Computed values

Task: estimate the GGA-PBEsol result for Ga5NPAs3 (P1) (Cm-type order, 37% pairs of dissimilar atoms) (remark: doubtful: it relaxed to a cell whose proportions differ from the given one's by over 8%).
Answer: relative energy taking the Cm atomic ordering with 42% unlike-species pairs as zero 4.382 meV atom⁻¹